Relaxed structures from a DFT study of interstitial H in amorphous In-Al-Zn oxide (In:Al:Zn = 3:1:2)

They can include metastable forms and reference structures, such as a clean host or a free molecule. Learned potentials proposed many of the starting structures, and made any amorphous part.

A periodic cell (Al11HIn33O88Zn22, charge -1), relaxed in r2SCAN:
155
Lattice="12.6124 0 0 0 12.6124 0 0 0 12.6124" pbc="T T T"
O 6.732 1.476 0.018
O 7.709 6.131 0.024
In 1.053 2.896 0.16
H 5.291 6.921 0.244
O 0.782 0.797 0.282
Al 8.732 4.741 0.322
In 8.82 8.1 0.345
Al 6.12 12.436 0.336
O 10.353 5.385 0.392
Zn 3.197 11.111 0.577
O 4.524 9.659 0.731
O 9.667 10.068 0.679
Zn 1.471 8.103 0.865
O 12.085 7.777 1.037
O 1.421 10.088 1.073
O 4.554 12.482 1.175
O 2.778 2.825 1.446
In 2.913 5.061 1.403
In 11.733 9.935 1.489
O 7.154 11.632 1.545
O 0.709 4.455 1.552
In 9.232 12.022 1.739
Zn 7.039 2.358 1.831
O 7.949 4.111 1.754
O 4.957 5.195 1.884
In 11.747 5.797 1.876
In 6.789 6.192 1.96
Zn 0.513 0.373 2.144
O 2.453 7.099 2.113
O 11.374 12.002 2.113
O 8.718 7.233 2.209
In 5.706 10.313 2.356
In 3.803 1.365 2.466
Zn 4.11 7.888 2.555
O 6.036 8.21 2.67
O 8.648 1.522 2.771
O 2.259 12.326 2.884
Zn 2.014 10.352 2.986
O 5.586 2.481 3.068
Zn 9.116 3.552 3.216
O 10.781 4.436 3.194
O 10.511 9.219 3.21
Zn 1.155 3.48 3.335
O 3.751 9.741 3.498
O 0.219 10.162 3.532
O 0.587 1.669 3.634
O 2.663 4.648 3.631
Al 9.272 8.072 3.603
O 0.019 6.487 3.77
In 4.76 4.711 3.87
O 6.76 5.765 4.035
Zn 11.366 11.462 4.014
O 9.333 11.803 4.082
Al 8.844 0.883 4.41
O 4.216 6.842 4.396
O 5.93 11.009 4.352
In 2.109 6.53 4.529
In 12.053 8.459 4.465
O 3.77 1.363 4.583
O 8.049 8.834 4.63
In 6.135 7.712 4.802
In 2.076 0.244 4.948
O 10.132 7.108 4.88
O 8.298 3.778 5.035
In 11.345 5.277 4.975
Al 4.405 10.352 5.026
Zn 7.795 10.859 4.968
In 5.716 1.821 5.136
O 10.094 1.887 5.214
O 0.341 3.882 5.324
O 7.459 0.754 5.462
In 12.158 1.899 5.463
O 1.222 8.191 5.518
O 12.385 12.317 5.517
O 5.588 4 5.615
Al 7.167 4.978 5.651
O 3.212 11.274 5.94
O 5.076 9.106 6.114
Al 9.356 3.161 6.269
O 7.294 6.71 6.33
O 11.205 9.205 6.412
O 1.519 1.627 6.522
O 2.45 5.68 6.456
In 9.141 8.198 6.471
O 10.442 4.481 6.636
Zn 11.502 11.065 6.772
In 1.794 3.778 6.934
O 8.161 10.136 6.915
O 5.508 1.862 7.278
In 0.468 8.579 7.423
Zn 5.224 3.969 7.573
O 7.351 4.559 7.556
O 11.689 1.681 7.683
O 8.928 2.193 7.676
In 6.188 9.814 7.726
O 10.056 12.033 7.684
In 3.44 6.919 7.811
Zn 7.196 1.25 7.9
O 0.623 10.772 7.878
In 0.707 0.288 7.994
O 5.156 5.919 8.041
In 2.916 10.675 7.988
Al 6.876 6.376 8.091
Al 10.141 1.063 8.244
Zn 10.7 5.709 8.157
O 12.405 6.77 8.171
O 9.452 7.155 8.184
O 2.447 8.673 8.151
Zn 3.965 1.505 8.336
O 3.438 3.414 8.298
Al 8.723 11.098 8.324
O 2.698 0.068 8.612
O 6.882 8.134 8.575
O 7.24 12.015 8.586
O 0.611 4.103 8.658
O 4.782 10.609 8.964
Al 0.639 5.749 9.316
In 8.261 4.013 9.447
O 2.37 6.062 9.434
O 10.372 4.278 9.468
In 12.008 2.737 9.601
O 9.207 10.115 9.654
O 7.297 2.136 9.821
O 7.485 5.985 9.802
Zn 5.647 12.184 9.802
In 8.569 8.047 9.868
O 0.384 0.775 10.008
O 10.237 1.19 9.985
O 4.553 1.12 10.265
In 3.263 4.287 10.318
O 4.533 7.809 10.521
In 2.456 0.65 10.778
O 5.295 4.287 10.79
O 12.443 5.772 10.849
Zn 5.742 2.454 11.048
O 2.191 2.685 11.038
Zn 2.773 7.235 11.07
In 5.95 6.274 11.303
O 10.164 8.079 11.318
Zn 10.163 10.198 11.314
O 2.653 11.313 11.333
In 8.612 1.574 11.376
Zn 10.972 4.606 11.371
In 5.409 9.445 11.436
O 1.216 8.316 11.481
O 7.314 8.559 11.542
O 6.073 11.438 11.519
O 8.733 3.641 11.59
Zn 11.99 7.458 11.631
Zn 1.078 10.26 11.567
In 11.67 0.437 11.719
O 11.822 2.815 11.697
O 11.891 10.906 11.791
O 2.799 5.494 12.012
O 9.718 0.349 12.544

A periodic cell (Al11HIn33O88Zn22, charge -1), relaxed in HSE06:
155
Lattice="12.6124 0 0 0 12.6124 0 0 0 12.6124" pbc="T T T"
O 7.702 6.116 0.031
In 1.054 2.892 0.148
O 0.718 0.834 0.298
Al 8.74 4.746 0.34
H 5.35 6.963 0.271
Al 6.133 12.409 0.333
O 10.348 5.421 0.406
In 8.896 8.065 0.354
Zn 3.207 11.139 0.588
O 9.733 10.047 0.674
O 4.507 9.666 0.8
Zn 1.463 8.115 0.873
O 12.083 7.763 1.041
O 1.367 10.093 1.089
O 4.584 12.49 1.194
In 2.913 5.072 1.4
O 0.715 4.461 1.517
O 7.18 11.593 1.523
O 2.709 2.814 1.552
In 11.733 9.894 1.553
In 9.26 12.007 1.701
Zn 7.056 2.339 1.819
O 7.948 4.105 1.754
O 4.95 5.186 1.895
In 11.765 5.785 1.877
In 6.771 6.202 1.955
Zn 0.503 0.369 2.14
O 2.453 7.092 2.1
O 11.38 11.965 2.114
O 8.683 7.251 2.217
In 5.724 10.315 2.381
In 3.829 1.36 2.471
Zn 4.084 7.915 2.588
O 8.681 1.518 2.731
O 6.024 8.217 2.691
O 2.259 12.328 2.878
Zn 1.983 10.366 3.001
O 5.603 2.442 3.053
Zn 9.115 3.551 3.214
O 10.773 4.447 3.181
O 10.506 9.17 3.22
Zn 1.232 3.419 3.272
O 3.721 9.738 3.498
O 2.66 4.663 3.633
Al 9.252 8.055 3.625
O 0.198 10.133 3.572
O 0.591 1.648 3.654
O 0.005 6.478 3.775
In 4.745 4.752 3.882
O 6.751 5.776 4.033
Zn 11.368 11.471 4.024
O 9.343 11.8 4.054
O 5.908 11.003 4.349
Al 8.857 0.88 4.365
O 4.195 6.842 4.409
In 2.087 6.512 4.533
In 12.027 8.433 4.493
O 3.789 1.355 4.578
O 8.052 8.843 4.661
In 6.129 7.71 4.796
In 2.078 0.273 4.931
O 10.12 7.096 4.901
O 8.287 3.782 5.037
In 11.345 5.252 4.96
Al 4.383 10.347 5.009
Zn 7.775 10.929 4.991
In 5.735 1.819 5.119
O 10.09 1.898 5.183
O 0.327 3.865 5.342
O 7.449 0.703 5.364
In 12.151 1.895 5.458
O 1.187 8.143 5.537
O 12.366 12.321 5.529
O 5.585 4 5.593
Al 7.159 4.984 5.652
O 3.177 11.272 5.893
O 5.052 9.088 6.076
Al 9.354 3.159 6.255
O 7.262 6.715 6.331
O 2.438 5.649 6.448
O 11.199 9.198 6.428
O 1.512 1.621 6.52
In 9.132 8.217 6.476
O 10.434 4.484 6.622
Zn 11.5 11.061 6.791
In 1.767 3.765 6.942
O 8.109 10.165 6.94
O 5.527 1.871 7.252
In 0.464 8.579 7.431
Zn 5.206 3.98 7.549
O 8.923 2.179 7.645
O 7.338 4.57 7.564
O 11.674 1.669 7.668
In 6.16 9.738 7.689
O 10.055 12.012 7.707
In 3.401 6.895 7.783
In 2.898 10.682 7.921
O 0.63 10.778 7.871
In 0.703 0.298 7.993
Zn 7.178 1.307 7.996
O 5.13 5.932 8.034
Zn 10.693 5.734 8.132
Al 6.855 6.371 8.093
O 2.457 8.673 8.114
Al 10.125 1.051 8.227
O 12.408 6.782 8.193
O 9.426 7.168 8.177
Zn 3.981 1.497 8.305
O 3.428 3.408 8.297
Al 8.701 11.108 8.352
O 2.692 0.066 8.588
O 6.869 8.118 8.594
O 0.615 4.1 8.675
O 7.314 12.107 8.696
O 4.784 10.687 8.787
Al 0.637 5.747 9.326
O 2.369 6.061 9.436
In 8.274 4.061 9.46
O 10.365 4.314 9.459
In 11.955 2.756 9.566
O 9.195 10.088 9.645
O 7.326 2.216 9.845
O 7.463 5.989 9.811
Zn 5.654 12.115 9.81
In 8.562 8.047 9.873
O 0.414 0.849 9.983
O 10.241 1.222 9.965
O 4.584 1.094 10.22
In 3.261 4.287 10.315
O 4.575 7.812 10.594
In 2.485 0.66 10.726
O 5.279 4.276 10.809
O 12.454 5.776 10.857
Zn 5.737 2.434 11.037
O 2.308 2.666 11.128
Zn 2.787 7.239 11.067
In 5.939 6.226 11.324
O 10.182 8.063 11.3
Zn 10.191 10.179 11.291
In 8.634 1.602 11.377
Zn 10.977 4.618 11.386
O 2.626 11.368 11.38
O 1.24 8.331 11.491
O 6.015 11.377 11.544
O 8.786 3.655 11.605
Zn 12.017 7.467 11.627
O 7.394 8.574 11.591
In 5.479 9.358 11.597
Zn 1.066 10.279 11.581
O 11.896 10.965 11.639
In 11.681 0.453 11.675
O 11.85 2.846 11.656
O 2.839 5.496 12.012
O 9.733 0.358 12.52
O 6.749 1.442 12.607

A periodic cell (Al11HIn33O88Zn22, charge -1), relaxed in r2SCAN:
155
Lattice="12.6124 0 0 0 12.6124 0 0 0 12.6124" pbc="T T T"
O 7.468 6.187 0.001
O 6.842 1.324 0.059
In 1.099 2.985 0.06
O 0.831 0.865 0.222
Al 8.579 4.813 0.257
O 10.17 5.619 0.339
In 9.076 7.987 0.333
Al 6.193 12.33 0.39
H 5.331 4.124 0.49
Zn 3.279 11.092 0.524
O 9.798 10.026 0.654
O 4.532 9.601 0.837
Zn 1.472 8.11 0.855
O 12.076 7.773 0.998
O 1.443 10.089 1.042
O 4.633 12.43 1.247
O 2.836 2.853 1.347
In 2.823 5.092 1.442
O 0.644 4.445 1.549
In 11.806 9.946 1.481
O 7.217 11.499 1.577
In 9.286 11.944 1.696
Zn 7.033 2.404 1.772
O 7.934 4.193 1.759
O 4.919 5.412 1.798
In 11.684 5.818 1.832
In 6.854 6.242 2.034
Zn 0.54 0.419 2.08
O 11.428 12.014 2.082
O 2.405 7.125 2.154
O 8.747 7.271 2.226
In 3.801 1.384 2.423
In 5.697 10.317 2.45
Zn 4.097 7.885 2.566
O 8.642 1.593 2.723
O 6.036 8.202 2.692
O 2.266 12.348 2.84
Zn 2.035 10.378 2.945
O 5.559 2.591 3.015
Zn 9.094 3.563 3.191
O 10.747 4.466 3.151
O 10.518 9.275 3.229
Zn 1.062 3.51 3.34
O 3.725 9.715 3.53
O 0.251 10.141 3.511
O 0.586 1.665 3.612
O 2.648 4.625 3.598
Al 9.261 8.148 3.619
O 12.598 6.498 3.747
In 4.762 4.708 3.792
Zn 11.372 11.445 3.981
O 9.346 11.823 4.01
O 6.735 5.769 4.054
Al 8.847 0.9 4.328
O 4.194 6.816 4.391
O 5.875 10.99 4.429
O 3.806 1.338 4.536
In 2.078 6.538 4.491
In 12.048 8.472 4.48
O 8.029 8.894 4.651
In 6.103 7.722 4.82
In 2.078 0.259 4.906
In 11.301 5.296 4.945
O 10.112 7.146 4.878
O 8.263 3.775 5.018
Zn 7.752 10.998 5.014
In 5.735 1.827 5.113
Al 4.344 10.328 5.065
O 10.057 1.891 5.207
O 7.434 0.663 5.316
O 0.279 3.87 5.279
In 12.124 1.866 5.433
O 12.343 12.298 5.497
O 5.559 3.997 5.57
O 1.188 8.165 5.559
Al 7.14 4.98 5.655
O 3.147 11.274 5.932
O 4.991 9.048 6.133
Al 9.327 3.173 6.252
O 7.268 6.744 6.333
O 2.377 5.66 6.401
O 11.177 9.213 6.435
O 1.481 1.606 6.473
In 9.127 8.24 6.472
O 10.397 4.513 6.615
Zn 11.464 11.079 6.778
In 1.747 3.753 6.887
O 8.077 10.175 6.962
O 5.524 1.849 7.254
Zn 5.171 3.984 7.504
O 7.322 4.563 7.515
In 0.449 8.596 7.465
O 11.658 1.697 7.661
O 8.88 2.23 7.686
In 3.369 6.889 7.72
In 6.143 9.717 7.724
O 10.014 12.057 7.667
O 0.595 10.781 7.889
In 0.683 0.304 7.979
O 5.13 5.95 7.995
In 2.876 10.694 7.982
Zn 7.123 1.321 8.102
Zn 10.713 5.752 8.133
Al 6.873 6.363 8.09
Al 10.111 1.086 8.23
O 3.409 3.386 8.178
O 9.358 7.124 8.163
O 2.452 8.675 8.171
Zn 3.968 1.503 8.32
O 12.384 6.819 8.277
Al 8.691 11.136 8.36
O 2.674 0.091 8.61
O 0.572 4.133 8.594
O 6.813 8.092 8.694
O 7.301 12.121 8.762
O 4.769 10.645 8.865
Al 0.656 5.731 9.349
In 8.345 3.981 9.358
O 10.404 4.32 9.441
O 2.386 6.078 9.438
In 12.007 2.775 9.591
O 9.258 10.098 9.61
O 7.476 5.878 9.789
O 7.216 2.273 9.916
In 8.586 8.059 9.877
Zn 5.609 12.098 9.861
O 0.352 0.81 9.984
O 10.198 1.249 9.968
O 4.559 1.096 10.273
In 3.462 4.287 10.273
In 2.42 0.686 10.771
O 2.196 2.743 10.912
O 12.474 5.695 10.901
Zn 2.794 7.145 11.122
O 4.694 7.571 11.111
Zn 5.668 2.334 11.216
In 5.851 5.804 11.165
O 10.282 8.074 11.216
Zn 10.22 10.189 11.271
O 2.67 11.353 11.331
In 8.623 1.607 11.399
Zn 10.899 4.621 11.408
O 1.281 8.311 11.468
Zn 1.113 10.266 11.538
O 8.845 3.68 11.586
Zn 12.078 7.448 11.561
O 7.596 8.696 11.637
O 6.027 11.343 11.574
In 11.686 0.46 11.712
O 11.814 2.854 11.693
In 5.64 9.295 11.688
O 11.94 10.939 11.718
O 2.768 5.405 12.044
O 5.852 3.905 12.301
O 9.741 0.33 12.523

A periodic cell (Al11HIn33O88Zn22, charge -1), relaxed in HSE06:
155
Lattice="12.6124 0 0 0 12.6124 0 0 0 12.6124" pbc="T T T"
O 6.884 1.285 0.038
O 7.425 6.165 -0.001
In 1.106 2.994 0.051
O 0.778 0.905 0.236
Al 8.568 4.828 0.261
O 10.154 5.642 0.348
In 9.119 7.991 0.34
Al 6.219 12.303 0.377
H 5.317 4.088 0.513
Zn 3.324 11.136 0.524
O 9.865 10.025 0.642
Zn 1.453 8.111 0.876
O 4.544 9.632 0.852
O 12.062 7.746 1.013
O 1.363 10.085 1.066
O 4.67 12.467 1.24
O 2.768 2.849 1.447
O 0.63 4.436 1.549
In 2.811 5.096 1.46
O 7.248 11.458 1.548
In 11.797 9.895 1.573
In 9.315 11.941 1.663
Zn 7.033 2.409 1.751
O 7.932 4.204 1.76
O 4.903 5.4 1.819
In 11.684 5.8 1.835
In 6.836 6.234 2.027
Zn 0.538 0.415 2.075
O 11.436 11.98 2.092
O 2.397 7.119 2.163
O 8.71 7.293 2.214
In 3.828 1.389 2.424
In 5.73 10.295 2.447
Zn 4.072 7.889 2.621
O 8.647 1.606 2.71
O 6.02 8.191 2.703
O 2.278 12.347 2.832
O 5.567 2.585 3.011
Zn 2.008 10.388 2.956
O 10.731 4.48 3.148
Zn 9.084 3.566 3.192
O 10.513 9.223 3.24
Zn 1.107 3.466 3.315
O 3.714 9.722 3.518
O 0.596 1.635 3.639
O 2.648 4.636 3.614
Al 9.246 8.116 3.63
O 0.233 10.119 3.566
In 4.754 4.722 3.803
O 12.587 6.486 3.761
Zn 11.377 11.47 3.998
O 9.344 11.831 3.985
O 6.729 5.774 4.053
Al 8.849 0.906 4.303
O 4.18 6.812 4.413
O 5.878 11.001 4.393
O 3.826 1.334 4.526
In 2.063 6.519 4.51
In 12.027 8.445 4.51
O 8.03 8.881 4.663
In 6.1 7.709 4.82
In 2.091 0.289 4.889
In 11.306 5.27 4.936
O 10.103 7.129 4.892
O 8.264 3.786 5.028
Al 4.351 10.343 5.032
Zn 7.75 11.02 5.009
In 5.746 1.837 5.102
O 10.059 1.9 5.188
O 7.432 0.664 5.278
O 0.278 3.848 5.285
In 12.12 1.857 5.437
O 12.319 12.304 5.517
O 5.56 3.997 5.558
O 1.164 8.13 5.57
Al 7.137 4.984 5.66
O 3.146 11.284 5.891
O 5.009 9.068 6.089
Al 9.335 3.173 6.245
O 7.26 6.745 6.335
O 2.362 5.643 6.414
O 11.176 9.206 6.446
O 1.481 1.599 6.474
In 9.123 8.244 6.471
O 10.404 4.514 6.607
Zn 11.463 11.073 6.802
In 1.729 3.745 6.901
O 8.056 10.185 6.964
O 5.535 1.855 7.236
Zn 5.15 3.996 7.491
O 7.308 4.571 7.52
In 0.454 8.598 7.463
O 11.653 1.684 7.653
O 8.886 2.226 7.671
In 3.336 6.868 7.733
In 6.136 9.679 7.698
O 10.011 12.045 7.691
In 2.881 10.699 7.922
O 0.613 10.79 7.871
In 0.691 0.311 7.981
O 5.113 5.972 7.953
Zn 7.124 1.345 8.119
Zn 10.704 5.772 8.124
Al 6.854 6.364 8.088
O 2.464 8.682 8.127
Al 10.105 1.079 8.225
O 3.396 3.384 8.179
O 9.354 7.15 8.165
Zn 3.982 1.505 8.305
O 12.392 6.828 8.273
Al 8.674 11.135 8.367
O 2.681 0.08 8.592
O 0.572 4.137 8.605
O 6.8 8.088 8.703
O 4.775 10.675 8.77
O 7.328 12.155 8.789
In 8.337 4.005 9.357
O 10.383 4.337 9.428
Al 0.647 5.737 9.351
O 2.374 6.085 9.455
In 11.965 2.797 9.561
O 9.22 10.083 9.606
O 7.46 5.882 9.786
O 7.247 2.3 9.925
In 8.571 8.059 9.883
Zn 5.625 12.054 9.856
O 0.395 0.891 9.957
O 10.211 1.272 9.959
O 4.589 1.074 10.241
In 3.475 4.307 10.292
In 2.451 0.696 10.73
O 12.447 5.718 10.884
O 2.309 2.728 10.992
Zn 5.692 2.299 11.22
In 5.832 5.75 11.154
Zn 2.801 7.129 11.153
O 4.709 7.55 11.175
O 10.283 8.075 11.207
Zn 10.258 10.176 11.235
In 8.653 1.632 11.403
Zn 10.889 4.635 11.411
O 2.641 11.402 11.382
O 1.296 8.321 11.495
O 11.947 11.013 11.516
O 8.862 3.696 11.597
Zn 12.089 7.462 11.566
Zn 1.095 10.284 11.574
O 6.003 11.298 11.579
In 11.705 0.485 11.666
O 11.844 2.893 11.653
O 7.625 8.682 11.666
In 5.674 9.247 11.751
O 2.707 5.386 12.071
O 5.849 3.848 12.344
O 9.777 0.367 12.523
